Compound & Symmetry & Method & ΔH$_f$ [eV/atom] \\
\hline
PbZrS3 & Pnma & DFT (PBE) & -1.1 \\
Sr$_2$SnTiO$_6$ & Pmm2 & r2SCAN meta-GGA & -2.9 \\
SnZrNb2O8 & Pmm2 & SevenNet-0 (machine-learned potential) & -2.4 \\
2H-WSSe & - & PBE+D3(BJ) & -0.8 \\